Simulation summary

[HSE06 on r2SCAN geometries] low-density a-InGaZnO₄ (ρ = 5.53 g/cm³), Ga atom (bonded to 5 O; 2.59 Å from the defect) at interstitial H (charge -1; as a hydroxyl; nearest metals Zn at 2.5 Å, Ga at 2.6 Å, In at 2.7 Å, Zn at 2.8 Å and Ga at 3.0 Å) (remark: such values missed their lab check; a learned potential made the glass; the structure isn't a minimum in HSE06; metals trap two of the electrons, and in HSE06 such forms are almost never as stable as charge +1; includes a lasting rearrangement of the glass): quadrupole interaction constant C_Q of the ⁷¹Ga nucleus = -19.2 MHz